DFT results

According to r²SCAN ΔSCF, the Sn-Na pair (Sn_Si–Naᵢ) in diamond cubic elemental silicon (charge +1, atom: Na with 9 Si at 2.51 to 2.80 Å and 1 Sn at 2.83 Å, part of the defect) (remark: such values missed their lab check, which had only other elements; one k-point can split like atoms by about 0.3 eV) has a Na 1s XPS chemical shift vs. interstitial Na (q = +1) of 0.02 eV, an initial-state component of the Na 1s XPS chemical shift, referenced to the sodium interstitial in the +1 charge state of 0.01 eV and a final-state relaxation contribution to the Na 1s BE shift (reference: Na interstitial at charge +1) of 0.01 eV.
At the RPBE + transition-state theory with r²SCAN vibrations level, Pd_ad on Pd-terminated Pd₂Si(101̄1) (Fe₂P type) (bulk-terminated, minimum-surface-energy termination) (remark: the same calculation in r2SCAN missed its lab check on pure metals' adatoms; the vibrations may not be converged with the k-points; the crystal distorts easily, so it may depend on the cell; may be far off, as the crystal is nearly unstable; the path runs obliquely to this direction) shows a log10 of the defect diffusivity along [010] in cm²/s at 300 °C of -10.8.
According to ωB97X-D3(BJ), the gas-phase reaction Al(CH3)3 + B(OH)(OSiH3)2 → Al(OB(OSiH3)2)(CH3)2 + CH4 (second reactant: a molecular model of boron's hydroxyl; surface modeled: silica) has a d(H–C) of the new bond in the second product of 1.10 Å and a BO_Mayer(H–C) of the new bond in product 2 of 1.00.
According to LAK on r²SCAN geometries, an In atom (bonded to 6 O at 2.05 to 2.41 Å) in a-In-Ga-O (cation ratio In:Ga = 1:2) (no defects, quench #1) (remark: such values missed their lab check, which had only other elements; a learned potential made the glass) has a C_Q(¹¹⁵In) of -325 MHz.
According to rev-vdW-DF2//r²SCAN+rVV10, the reaction MoF6 → MoF5* + F* on clean Cu(100) (cell footprint 1.01 nm²) (remark: r2SCAN+rVV10 missed its lab check on barriers) has a surface reaction barrier starting from the adsorbed state of 1.12 eV and a transition-state energy relative to the separated reactants of -0.01 eV.
According to ωB97M-V//ωB97X-D3(BJ), the gas-phase dissociative ionization e⁻ + ZnMe(OMe) → ZnMe⁺ + OCH3 + 2 e⁻ (remark: not checked against measurements) has a thermodynamic threshold energy at 0 K of 10.92 eV.
At the r2SCAN meta-GGA level, GaN in the flat-layer P6_3/mmc-type hexagonal structure (planarity imposed), with Mg on 4.17% and Ti on 4.17% of cation sites (stress-free, Ga₄₄Mg₂Ti₂N₄₈ SQS supercell, one configuration) (remark: not checked against measurements) shows an a of 3.319 Å and a c of 4.701 Å.
At the r²SCAN+rVV10//rev-vdW-DF2 level, the reaction Al(CH3)Cl* → AlCl* + CH3* on Al-terminated Al3Ta(110) (remark: the same calculation in rev-vdW-DF2 missed its lab check; the saddle has no imaginary mode on a rigid slab; the top lies below the separated reactants or products) shows a forward activation barrier from the adsorbed reactant of 0.80 eV.
At the r²SCAN+rVV10//rev-vdW-DF2 level, the reaction Al(N(CH3)2)2(EtCp)* → Al(N(CH3)2)2* + (EtCp)* on Al-terminated RuAl(100) (remark: the same calculation in rev-vdW-DF2 missed its lab check) shows a forward activation barrier from the adsorbed reactant of 0.63 eV and an apparent activation barrier, referenced to the gas-phase reactant of -2.65 eV.
At the r²SCAN+rVV10 on rescaled rev-vdW-DF2 geometries level, Ni_Mo defect at a depth of 4.6 Å in Mo/Si-terminated tetragonal MoSi₂(110) (remark: the same calculation in rev-vdW-DF2 missed its lab check on pure metals) shows a substitutional incorporation energy of Ni from its ferromagnetic elemental solid, with the displaced Mo placed in solid Mo of 2.44 eV.
At the PBEsol at r²SCAN's lattice level, Si on Hf's site next to Sr on Hf's site in monoclinic HfO2 in P21/c (charge -2, C1 symmetry, local vibrational mode: the highest of 3, mainly a stretch of O-Si) (remark: its lab check passed, but had no case like this) shows a ν_harm of 956 cm⁻¹.
According to r2SCAN meta-GGA, the Cl-N pair (ClO–NO) in β-gallium sesquioxide in C2/m (charge 0, on the O site with 3 Ga at 1.84 to 1.94 Å and the O site with 4 Ga at 1.87 to 2.07 Å, atom: Ga with 4 O at 1.94 to 2.06 Å, 1 N at 1.96 Å and 1 Cl at 2.44 Å, 2.0 Å from the defect) has a Ga Bader charge q (ground state) of 1.90 e and a change in Ga Bader charge relative to the perfect crystal of -0.10 e.
According to optB88-vdW//rev-vdW-DF2, the reaction of adsorbed Si₂H₆ with adsorbed Cl to give adsorbed SiH₃SiH₂ and HCl on silicon-terminated PtSi(011) (lattice constants b < a < c) (remark: the same calculation in rev-vdW-DF2 missed its lab check; only an estimate, as no saddle converged) has an E_act vs. separately adsorbed reactants of 0.82 eV.
At the transition-state theory on optB88-vdW//r²SCAN+rVV10 level, the reaction MoO2Cl2 → MoO2Cl* + Cl* at a full inhibitor layer of 3-hexyne (bound by hexyne → C6H9* + ½ H2; 3.3 per nm²) on clean Mo(110) (A = 1.54 nm², P = 10 Pa) (remark: not checked against measurements; from a constrained structure, not a true saddle; the adsorbed precursor is ionized, so this holds only at about one per cell; the top may be a constrained point on the way into the layer; with estimated vibrations) shows a base-10 logarithm of the per-site net rate in s⁻¹ at 250 °C, assuming no competing reactions of -1.1, a base-10 logarithm of the per-site net rate in s⁻¹ at 400 °C, assuming no competing reactions of -1.0 and a base-10 logarithm of the per-site net rate in s⁻¹ at 550 °C, assuming no competing reactions of -1.1.
According to r²SCAN+rVV10, a neutral Ga atom on In's site in clean (101̄0) surface of InN (cell cross-section 1.61 nm² parallel to the surface) (remark: this method missed its lab check) has an E_seg(6→surface), negative = favourable of -0.26 eV, a ΔE_seg(L6→L2), negative for favourable segregation of -0.22 eV, a ΔE_seg(L6→L3), negative for favourable segregation of 0.00 eV and an E(layer 4) − E(layer 6) of -0.03 eV.
At the r²SCAN+rVV10 level, a free-standing (100) film of 4 cation layers cut from rutile (P42/mnm) SnO2 (bare) (remark: not checked against measurements; the k-mesh can miss a band edge) shows an ionization energy averaged over both surfaces of 8.41 eV, an Eea averaged over the two sides of 6.21 eV and a calculated energy band gap (counting any surface states) of 2.20 eV.
At the optB88-vdW//rev-vdW-DF2 level, HN(CH₃)₂_ads on ruthenium (0001) (remark: the same calculation in rev-vdW-DF2 missed its lab check on binding energies) shows a G_ads (harmonic), 10 Pa, 200 °C of -0.14 eV, a G_ads (harmonic), 10 Pa, 300 °C of 0.11 eV and a G_ads (harmonic), 10 Pa, 400 °C of 0.36 eV.
According to transition-state theory on r²SCAN+rVV10 (no better than guessing on published processes), the initial uptake of Mo(CO)6 after the inhibitor pyridine (100 Pa; a layer with a one-molecule gap in each cell wherever it stays) on adsorbate-free Mo(110) against non-crystalline Si₃N₄ with 4.3 NH₂ and 4.3 NH per square nanometre (p_precursor = 10 Pa) (remark: this method missed its lab check on sticking probabilities; first steps on ideal surfaces, not a film's selectivity; one patch of a glass that a learned potential made; the slab has a lower form; this approach missed its lab check on selectivity; uptake on Mo(110) is rough) has a log10 of the ratio of the uptake rate on Mo(110) to that on Si₃N₄ at 150 °C of 11.7, a log10 of the ratio of the uptake rate on Mo(110) to that on Si₃N₄ at 250 °C of 9.7 and a log10 of the ratio of the uptake rate on Mo(110) to that on Si₃N₄ at 350 °C of 8.0.
According to r²SCAN+rVV10 + harmonic transition-state theory on rescaled r²SCAN geometries and vibrations, Cl diffusing interstitially in orthorhombic titanium disilicide (TiSi₂) in Fddd (between jumps Cl replaces a lattice Si and forces it out, transport along [001], where it is fastest, lattice parameters a, b, c in increasing order, exposed to HCl and H₂ at 1 bar each, extrapolated from the dilute regime ignoring compound formation) (remark: not checked against measurements) has a log10 permeability in atoms/(m·s) at 100 °C of -57.6, a log10 permeability in atoms/(m·s) at 400 °C of -24.5 and a log10 permeability in atoms/(m·s) at 800 °C of -9.1.
According to ωB97M-V//ωB97X-D3(BJ), the gas-phase ion-pair formation e⁻ + HNsBu2 → CH3CH2CH(CH3)NH⁺ (rearranged) + CH3CHCH2CH3⁻ + e⁻ (parent molecule: di-sec-butylamine) (remark: not checked against measurements) has a thermodynamic threshold energy at 0 K of 8.29 eV.
At the ωB97M-V/C-PCM//B3LYP-D4 level, the cleavage of the In-O bond in In(OH)₂(H₂O)-OSi(OH)₃ (a model cluster for In silicate) by aqueous HF (explicit solvation by 3 further H2O, 1 mol dm⁻³ etchant, mechanism in which the metal first coordinates the new ligand) (remark: this method missed its lab check; includes the metal's uptake of water; the metal may hold too few waters; forms with a further bridge, which can be much lower, were left out) shows a Gibbs free energy of the reactant complex relative to the separated reactants at 25 °C of -38.1 kJ/mol, a first transition-state free energy referenced to the reactants at infinite separation (indium–fluorine bond formation, 25 °C) of -26.3 kJ/mol, a G(first intermediate) − G(separated reactants) at 25 °C (intermediate with the bond intact and a new non-water group on the metal) of -67.7 kJ/mol, a Gibbs free energy of TS2 (2 H transfers) relative to the separated reactants at 25 °C of -39.6 kJ/mol, a relative free energy of the bond-intact second intermediate bearing a new non-aqua ligand on the metal (25 °C, sum of isolated reactants set to zero) of -51.4 kJ/mol and a Gibbs energy ΔG of the In–O bond-breaking transition state TS3 at 25 °C referenced to infinitely separated reactants of -31.6 kJ/mol.
At the RPBE on PBEsol geometries level, Y on Ir's site at the 1/2⟨110⟩ 60° dislocation in Ir in Fm-3m (Burgers vector 1/2⟨110⟩, line along ⟨110⟩, glide plane (111), one defect per 8.1 Å of line) (remark: the same calculation in r2SCAN missed its lab check in other metals) shows a binding energy to the dislocation (positive = attractive) of 1.81 eV.
According to HSE06 hybrid DFT, the Rh interstitial (Rhᵢ) in β-trisilicon tetranitride (total magnetic moment 1 μB for q = 0 and 0 μB for q = -1) (remark: such values missed their lab check) has a relaxation energy in charge state 0, from the equilibrium geometry of charge state -1 of 1.05 eV, a HR factor, q = 0, starting at the q = -1 geometry of 48, an accepting-mode phonon energy ħΩ for charge state 0, along the 0/-1 configuration coordinate of 18 meV, a relaxation energy in charge state -1, from the equilibrium geometry of charge state 0 of 1.23 eV, a HR factor, q = -1, starting at the q = 0 geometry of 48 and an accepting-mode phonon energy ħΩ for charge state -1, along the 0/-1 configuration coordinate of 22 meV.
According to HSE06 hybrid DFT, tetragonal (P42/nmc) HfO2 with Y on 12.5% of the cation sites and compensating vacancies on 3.12% of the O sites, with the dopants clustered on neighbouring sites (Hf₂₈Y₄O₆₂ supercell, zero stress) (remark: not checked against measurements; the tetragonal cell is distorted, and is tetragonal only on average) has a calculated energy band gap (counting any defect levels) of 6.07 eV.
At the r²SCAN on HSE06 geometries level, C on Al's site next to interstitial O in alpha-Al2O3 in R-3c (charge +2, spin 1/2, about C1 symmetry, nucleus: O with 1 O at 1.40 Å and 3 Al at 1.93 to 2.09 Å, 3.22 Å from the atom with the most spin) shows an oxygen-17 quadrupole coupling constant (QCC) of -18.1 MHz and a Voronoi atomic spin population ρ of 0.031 electrons.
At the scalar-relativistic r²SCAN level, a free pair of neutral niobium and bismuth atoms (Φ = V/VC, with VC the bare-nucleus Coulomb repulsion, lowest electronic state found) (remark: not checked against measurements; lacks spin-orbit coupling, which matters here) shows a screening function at r = 1.1 Å of 0.00445, a screening function at r = 1.2 Å of 0.00327, a screening function at r = 1.3 Å of 0.00241, a screening function at r = 1.4 Å of 0.00176, a screening function at r = 1.5 Å of 0.00127 and a screening function at r = 1.6 Å of 0.000893.
According to optB88-vdW//rev-vdW-DF2, the reaction Ni(CH2CCH2)* → Ni* + CH2CCH2* on Ni-terminated δ-Ni2Si(100) (axes b < a < c) (remark: this method puts whole depositions too far uphill) has a ΔEr (each adsorbed species calculated separately) of 0.02 eV.
According to DFT (PBEsol), the band of the antisymmetric deformation of CH3 bonded to Al and Si (mixed with the antisymmetric deformation of CH3 bonded to Si; 2 modes per cell) at the reacting site after the step SiMe3(NMe2) → SiMe3* + NMe2* on bare AlN(10-10) (cell covering 0.9 square nanometres) (remark: the product may have lower forms) has a mean harmonic wavenumber weighted by IR intensity of 1404 cm⁻¹.
According to PBEsol on rescaled r²SCAN geometries, a free-standing 0.21 nm thick (110) film of RhAl in Pm-3m (1 atomic layer) has a DOS at EF of 1.19 states/(eV atom).
At the LAK on r²SCAN geometries level, an O atom (neighbours Ga at 1.84 Å (which has 4 O), Ga at 1.89 Å (4 O), Zn at 2.01 Å (5 O); 2.53 Å from the defect) at an O vacancy holding one H (charge -1; as H on metal; the missing O was bonded to 2 In and 1 Ga; nearest metals In at 1.6 Å, In at 2.0 Å, In at 2.9 Å, In at 3.5 Å and Ga at 3.5 Å) in low-density a-InGaZnO₄ model with ρ = 5.24 g·cm⁻³ (remark: such values missed their lab check; a learned potential made the glass; metals trap two of the electrons, and in HSE06 such forms are almost never as stable as charge +1) shows a nuclear quadrupole coupling constant C_Q of ¹⁷O of 4.42 MHz and an asymmetry parameter η of the electric field gradient tensor of 0.40.
At the DD-PBE0 + transition-state theory with r²SCAN prefactors level, interstitial H in amorphous In-Ga-Zn oxide (In:Ga:Zn = 1:2:1) (171-atom sample no. 5) (remark: a learned potential made the glass; the activation energy is too high, to judge by measurements; the highest saddle's energy is only estimated) shows a log10 of the defect diffusion coefficient in cm²/s for charge state +1 at 100 °C of -16.9, a log10 of the defect diffusion coefficient in cm²/s for charge state +1 at 200 °C of -13.7, a log10 of the defect diffusion coefficient in cm²/s for charge state +1 at 300 °C of -11.6 and a log10 of the defect diffusion coefficient in cm²/s for charge state +1 at 400 °C of -10.2.
According to CCSD(T)//ωB97X-D3(BJ), electron-impact cracking of InCl(OH) gas to In(OH)⁺ + Cl + 2e⁻ (remark: not checked against measurements) has a thermodynamic threshold energy at 0 K of 11.07 eV.